{"compound": "GeH₄ over W(110) half covered by a (2×1) O adlayer in threefold hollows", "system": "associative (non-dissociative) adsorption at 0.88 nm⁻²", "method": "rev-vdW-DF2", "remark": "not checked against measurements; at best metastable, as a reacted form is lower in r2SCAN+rVV10", "adsorbate binding energy Eb (more negative = stronger binding) [eV]": -0.38}
{"compound": "amorphous In-Zn oxide (In:Zn = 5:1)", "system": "O atom (bonded to 4 In; to 3 In without the defect; 2.73 Å from the defect) at an O vacancy holding two H (charge +2; as one H on metal and a hydroxyl; the missing O was bonded to 3 In; nearest metals In at 2.0 Å, In at 2.1 Å, In at 2.3 Å, Zn at 3.4 Å and In at 3.6 Å)", "method": "r2SCAN", "remark": "not checked against measurements; a learned potential made the glass; without the cell's charged background, about 0.2 eV higher per unit of positive charge; with the core hole its sign may differ", "initial-state O 1s core-level shift (CLS) from the mean O binding energy in the defect-free film [eV]": 0.60, "initial-state ΔBE(O 1s) vs. the same atom without the defect [eV]": 0.36}
{"compound": "ZrO₂(1̄11) (monoclinic, hydroxylated, bridging OH at 4.5 nm⁻²)", "system": "surface Zr atom (bonded to 6 O, and to I of the adsorbate; 1.6 Å below the adsorbate-free surface's top heavy atom) beside intact adsorbed EtI, adsorbate coverage of 0.75 per nm²", "method": "HSE06 ΔSCF on r2SCAN+rVV10 geometries", "remark": "its lab check passed, but had no case like this; less sure for a transition metal in a compound", "ΔEB(Zr 3d5/2) relative to the substrate line [eV]": -0.27}
{"compound": "aminated monoclinic HfO2(001), with 3.8 bridging NH2 and 3.8 bridging OH per nm²", "system": "reaction N-H* + AlMe3 → N-AlMe2* + CH4 (first ligand exchange), 1.06 nm² supercell", "method": "transition-state theory on RPBE//r2SCAN+rVV10", "remark": "r2SCAN+rVV10 missed its lab check on barriers", "log10 of the number of barrier crossings per second per free site from the gas at 1 Torr and 300 °C": -7.8, "log10 of the number of barrier crossings per second per free site from the gas at 1 Torr and 400 °C": -6.6}
{"compound": "product complex of the gas-phase ligand exchange Ir(EtCp)(CO)2 + Al(CH3)3 → Ir(CH3)(CO)2 + Al(EtCp)(CH3)2", "system": "total electron spin 0", "method": "PW6B95-D3(BJ)//ωB97X-D3(BJ)", "remark": "not checked against measurements", "ΔH_298 with respect to the isolated reactants [kJ/mol]": -5.1}
{"compound": "a-InGaZnO (In:Ga:Zn = 2:3:1)", "system": "O atom (bonded to 2 In and 1 Ga; 2.75 Å from the defect) at an O vacancy with one H 2.9 Å away (charge -1; as H on metal; the missing O was bonded to 2 In and 2 Ga; the metals nearest to the vacant site are Zn at 0.9 Å, In at 2.2 Å, In at 2.4 Å, Ga at 2.6 Å and Zn at 3.4 Å)", "method": "LAK on r2SCAN geometries", "remark": "such values missed their lab check; a learned potential made the glass; metals trap two of the electrons, and in HSE06 such forms are almost never as stable as charge +1", "C_Q(¹⁷O) [MHz]": 4.01}
{"compound": "crystalline BP (F-43m) containing 6.25 Mg_B impurities per hundred B sites (2.7×10²¹ cm⁻³)", "system": "periodic dopants in the neutral charge state, lattice vectors of the r2SCAN-relaxed undoped host, spin-orbit effects omitted", "method": "TASK on r2SCAN geometries", "remark": "not checked against measurements; one dopant per cell can't show mixed charge states", "no. of itinerant holes per dopant atom": 1}
{"compound": "subsurface interstitial B under the Mo(100) surface", "system": "1.3 B atoms/nm², most stable site 2.15 to 4.3 Å deep", "method": "RPBE on rescaled rev-vdW-DF2 geometries", "remark": "the same calculation in rev-vdW-DF2 missed its lab check on pure metals", "E_abs(B) vs. BH₃(g) − 3/2 H₂(g) (exothermic if < 0) [eV]": 0.42, "energy relative to the adsorbed state B* [eV]": 2.50}